Formula  Method  Result
a Σ5(210) grain boundary in Cu with O in hole 2, in a 2-fold cell  r2SCAN (our DFT code, on a learned potential's structure, coarse mesh)  grain boundary segregation energy per defect -1.13 eV; boundary energy γ 0.36 J/m^2
the insertion of AlBr into H3Si-OH  ωB97M-V (PySCF)  barrier to insertion 47.05 kJ/mol
Σ9(221) grain boundary in Ir with Si at interstitial site 1  LDA (VASP, on a learned potential's structure, mesh ang: 32)  grain boundary segregation energy per defect -0.92 eV; boundary energy γ 0.78 J/m^2
aluminum dopant occupying germanium site 4 in atomic plane 1, surrounded by 3 Ti, 2 Ge and 1 Si atoms, in sample 9 of the interface between Si₀.₅Ge₀.₅ and amorphous Ti₀.₅₀(Si,Ge)0.50  r2SCAN  ΔV (doped − undoped) -1.19 Å³; residual energy (dopant removed) 0.0022 eV; magnitude of the irreversible volume change left after dopant removal 0.19 Å³